Calculated properties

Crystal	Case	Theory	Remark	Shift of the onset of the O K-edge absorption (relative to the same atom without the defect) [eV]	Shift of the centroid of the O K-edge absorption (relative to the same atom without the defect) [eV]
low-density amorphous InGaZnO₄ (4.75 g/cm³)	O atom (of a hydroxyl; neighbours Ga at 1.89 Å (which has 4 O), In at 2.17 Å (5 O); H at 0.977 Å; 0.98 Å from the defect) at interstitial H (charge +1; as a hydroxyl; nearest metals Ga at 2.5 Å, Ga at 2.7 Å, In at 2.8 Å, Ga at 3.3 Å and Ga at 3.9 Å)	LAK with a full core hole on r²SCAN geometries	such values missed their lab check; a learned potential made the glass; includes a lasting rearrangement of the glass	1.35	0.97